First-principles data

Formula, System, Method, Remark, Work function Φ [eV]
CrAsSe4, "2D form, biaxial strain ε∥ = -3%", DFT (PBEsol), -, 5.22
WHfSe2Te2, 2D form, DFT (PBE), doubtful, 4.79
SnZrTe4, "2D form, uniaxially strained by +1.6% along a shortest lattice vector", DFT (LDA), -, 5.43
WTaSe4, 2D form, RPBE, -, 5.18
GaSbSe3, "sheet, on the lattice of InSbSe3", DFT (PBEsol), -, 5.38
WSe2, "sheet, +1.5% uniaxial strain in its plane, at right angles to a shortest lattice vector", DFT (r2SCAN), -, 5.05
tantalum diselenide, "2D form, uniaxially strained by +1.5% along a shortest lattice vector", DFT (LDA), -, 5.65
GeBiSbS4, 2D form, DFT (LDA), doubtful, 6.08
Sn2Si2S4TeSe3, sheet, rSCAN, doubtful, 5.36
TaZrHfSe6, "2D form, biaxial strain ε∥ = -0.75%", DFT (PBEsol), -, 4.98
PtSe, 2D form, DFT (r2SCAN), -, 5.16
niobium diselenide, 2D form, DFT (r2SCAN), -, 5.72
HgGaSSe, sheet, DFT (LDA), -, 6.20
CrAsS4, "2D form, biaxial strain ε∥ = +2.25%", DFT (PBEsol), not the ground state, 5.86
Fe2AsI, 2D form, DFT (PBEsol), doubtful, 5.27
SnVSe3S, "2D form, biaxial strain ε∥ = +0.8%", DFT (PBE), -, 5.47
In2Te3, "sheet, on the lattice of Sb2Te3", DFT (PBE), -, 5.44
ordered W0.5Mo0.5Te2, "2D form, biaxial strain ε∥ = +1.5%", DFT (PBEsol), -, 4.58
ordered NbTe1.5Se0.5, 2D form, HSEsol, doubtful: this k-mesh is coarse for a metal, 4.93
VWTe4, "sheet, on the lattice of TaWTe4", DFT (PBEsol), -, 4.98
TiSSe, sheet, DFT (r2SCAN), -, 5.51
lanthanum diiodide, "2D form, biaxial strain ε∥ = +0.8%", PBE+D3, -, 3.83
SnHfSe4, "2D form, uniaxially strained by -1% along a shortest lattice vector", DFT (LDA), -, 6.07
iron(II) chromate, "2D form, -3% in-plane uniaxial strain perpendicular to the shortest lattice vector", DFT (PBE), -, 7.04